DFT results

| compound | case | functional | remark | free-surface segregation energy from a substitutional site in bulk Mo (negative if bound) (solute left where the cleavage finds it) [eV] |
|---|---|---|---|---|
| Mo (bcc) sigma-5 (310)[001] symmetric tilt boundary containing As | solute coverage of one atom per 0.78 nm² | r2SCAN | not checked against measurements | -3.12 |